Computed values

tetragonal Ba5Sb2OSe (space group P4/mmm, no. 123) / r2SCAN+rVV10 / dE_g/dP: -45.3 meV/GPa / calculated volume deformation potential of the band gap a_V: 1.73 eV / calculated direct-gap volume deformation potential a_V: 1.73 eV / bulk modulus: 38.3 GPa
tetragonal HfTiIr4Zn2 (space group P4/mmm, no. 123) / r2SCAN meta-GGA / shear modulus: 109 GPa / elastic modulus (E): 283 GPa / Poisson's coefficient ν: 0.30 / theoretical density: 15.9 g cm⁻³ / bulk modulus: 239 GPa / universal elastic anisotropy index: 0.44